AgAsGa2Se2 (space group I-4m2, No. 119) / HSE06 with spin-orbit coupling / band gap with spin-orbit coupling in HSE06 0.82 eV / spin splitting at the valence edge in HSE06 0.000 meV / linear coefficient of the valence edge's spin splitting in HSE06 0.01 eV Å / share of Rashba's pattern in the valence edge's spins in HSE06 0.00 % / spin splitting at the conduction edge in HSE06 0.000 meV / linear coefficient of the conduction edge's spin splitting in HSE06 0.11 eV Å
YPtGe (space group Pnma), (100) surface / r2SCAN / work function 2.5 eV